First-principles data

HSEsol run on Al4P3As (R3m), Te substituting for P (site 2 of 3), 1 in 12 finished: theoretical occupied-unoccupied gap = 0.000 eV
DFT-PBE run on ScAlO3 (R3c), Pb substituting for Al, 12.5% Pb finished: theoretical occupied-unoccupied gap = 0.197 eV
WC run on rhombohedral Ru4Ge3Si (R3) finished: theoretical occupied-unoccupied gap = 0.149 eV
DFT-PBE run on tetragonal In3GaAl2Sb6 (P-4m2), neutral antimony-site vacancy (VSb) (site 3 of 3), supercell of 24 atoms finished: theoretical occupied-unoccupied gap = 0.000 eV
PBE+D3(BJ) run on trigonal Ga4TeSe2S (P3m1), neutral gallium-on-selenium antisite (GaSe) (site 2 of 2), supercell of 32 atoms finished: theoretical occupied-unoccupied gap = 0.000 eV
DFT-HSE06 run on 2H-WS2 (P6_3/mmc), gallium on the tungsten site (GaW), 1-in-8 doping, with +4.5% equibiaxial strain parallel to (0001) finished: theoretical occupied-unoccupied gap = 0.000 eV
B3LYP run on rhombohedral Zr3Si3N8 (R3), germanium on the nitrogen site (GeN) (next to 3 Zr), substitution level 1/16 finished: theoretical occupied-unoccupied gap = 1.065 eV, total magnetic moment per cell = 1 μB, maximum local spin moment = 0.116 μB
DFT-PBEsol run on InAs (I-4m2), Cd substituting for In, under -1.5% of biaxial strain in the (001) plane, 25% Cd finished: theoretical occupied-unoccupied gap = 0.000 eV
DFT-PBE run on In4AlP3Sb2 (Cm) finished: theoretical occupied-unoccupied gap = 0.000 eV
HSE06@PBE run on monoclinic HfSnGe2O8 (C2), neutral germanium-site vacancy (VGe) (site 1 of 2), supercell of 24 atoms finished: theoretical occupied-unoccupied gap = 2.172 eV, total magnetic moment per cell = 4 μB, maximum local spin moment = 0.449 μB
AM05 run on monoclinic Sn3Ge4SeTe6 (Cm), aluminum on the germanium site (AlGe) (site 1 of 4), substitution level 1/12 finished: theoretical occupied-unoccupied gap = 0.000 eV
DFT-PBE run on TlBiSe2 (R-3m), neutral Tl vacancy, under +1.2% of biaxial strain in the (0001) plane (on the ordered crystal's own axes), 28-atom cell finished: theoretical occupied-unoccupied gap = 0.000 eV
DFT (LDA) run on trigonal HfSSe (P3m1), bismuth on the selenium site (BiSe), Bi doping level: 25% finished: theoretical occupied-unoccupied gap = 0.000 eV
DFT-PBE run on trigonal SnSi5 (P3m1), cobalt on the silicon site (CoSi) (site 3 of 5), substitution level 1/20 finished: theoretical occupied-unoccupied gap = 0.000 eV
HSE06@PBE run on hexagonal W2SSe3 (P-6m2), tellurium on the selenium site (TeSe) (site 3 of 3), substitution level 1/18 finished: theoretical occupied-unoccupied gap = 0.953 eV
HSE03 run on monoclinic WMoS2Se2 (Pm), vanadium on the molybdenum site (site 2 of 2), substitution level 1/4 finished: theoretical occupied-unoccupied gap = 0.000 eV
r2SCAN+D3(BJ) run on 4H-GaSe, silicon on the gallium site (SiGa) (site 1 of 4), Si doping level: 12.5% finished: theoretical occupied-unoccupied gap = 0.000 eV
PW91 run on tetragonal Ga4Sb3Bi (P-4m2), sulfur on the antimony site (SSb) (site 2 of 2), substitution level 1/12 finished: theoretical occupied-unoccupied gap = 0.000 eV
vdW-DF-C09 run on hexagonal WMoS4 (P-6m2), scandium on the tungsten site (ScW), substitution level 1/4 (remark: doubtful: the moment doesn't fit the electron count, so bands are partly filled on this k-mesh) finished: theoretical occupied-unoccupied gap = 0.000 eV
vdW-DF-cx run on CdZn2In2O6 (R3m), Au substituting for Zn (site 1 of 2), 1 in 8 (remark: doubtful: the moment doesn't fit the electron count, so bands are partly filled on this k-mesh) finished: theoretical occupied-unoccupied gap = 0.000 eV
PBE+D3(BJ) run on hexagonal WMoS3Te (P-6m2), antimony on the sulfur site (SbS) (site 1 of 3), substitution level 1/18 finished: theoretical occupied-unoccupied gap = 0.000 eV
HSE06+D3(BJ) run on trigonal Al4As3Sb (P3m1), neutral arsenic-site vacancy (VAs) (site 3 of 3), supercell of 32 atoms (remark: doubtful: the step to a band edge, which was taken from another method's bands, may not hold here) finished: theoretical occupied-unoccupied gap = 0.000 eV
DFT-r2SCAN run on Sb4SSe2Te3, bismuth on the selenium site (BiSe) (6-fold site) in a sheet, substitution level 1/4 finished: theoretical occupied-unoccupied gap = 0.000 eV
DFT-HSE06 run on orthorhombic SnGeO4 (Cmmm), neutral germanium-site vacancy (VGe), supercell of 24 atoms finished: theoretical occupied-unoccupied gap = 0.000 eV, maximum local spin moment = 0.585 μB